According to DFT-PBE, Sc3GaO6 (scandium gallium oxide) in R3 (remark: doubtful: it includes the strain energy of another functional's geometry) has an alloy formation enthalpy from the R-3c parent compounds Sc2O3 and Ga2O3 of 21.43 meV atom⁻¹.
At the DFT (LDA) level, ScGa3O6 (scandium gallium oxide) in R3 (remark: doubtful: it includes the strain energy of another functional's geometry) shows an alloy formation enthalpy from the R-3c parent compounds Sc2O3 and Ga2O3 of 24.36 meV atom⁻¹.
According to DFT-PBE, ScGaO3 (scandium gallium oxide) in R3c has an alloy formation enthalpy from the R-3c parent compounds Sc2O3 and Ga2O3 of 27.12 meV atom⁻¹.